| crystal | case | method | remark | result |
|---|---|---|---|---|
| Si(100)-(2×1), with one OH and one H on each dimer, and every OH on the same side of the row | reaction O-H* + Ta(NMe2)5 → O-Ta(NMe2)4* + HNMe2 (first ligand exchange), 1.18 nm² cell | HSE06-D3(BJ)//r2SCAN+rVV10 | its k-points omit Γ, so the gap may be too wide | calculated thin-slab band gap with surface states for the starting surface 1.99 eV; vacuum-aligned highest occupied eigenvalue of the initial slab -5.25 eV; slab LUMO energy relative to vacuum before the reaction step -3.26 eV; calculated electronic gap of the thin slab model with its surface states in the TS structure 1.99 eV; calculated final-state band gap E$_g$ of the thin slab (with surface states, without any gas-phase product) 1.99 eV; vacuum-aligned highest occupied eigenvalue of the slab in the final state without any gas-phase product -4.69 eV |
| α-cristobalite SiO$_2$(101) slab terminated by 4.9 single Si–OH groups per nm² of surface | etch step (*NH)2(*O)SiF + HF(g) + NH3(g) → (*NH)2SiF2 + *OH + NH3(g) (HF breaking the Si-O back bond, with NH3 as the proton's relay; NH in place of two of the site's O neighbours), computational cell spanning 1.63 nm² in the surface plane | HSE06-D3(BJ)//r2SCAN+rVV10 | - | calculated electronic band gap of the thin slab prior to the step, with surface states included 6.76 eV; pre-reaction highest occupied energy level of the slab with respect to vacuum -8.11 eV; lowest unoccupied level of the slab relative to the vacuum level before reaction -1.35 eV; calculated electronic gap of the thin product slab (surface states included, no gas-phase products present) 6.66 eV; vacuum-aligned highest occupied level of the product slab, free of gaseous products -7.94 eV; lowest unoccupied orbital energy ε$_{LUMO}$ of the slab relative to E$_{vac}$ (post-step, any volatile product removed) -1.27 eV |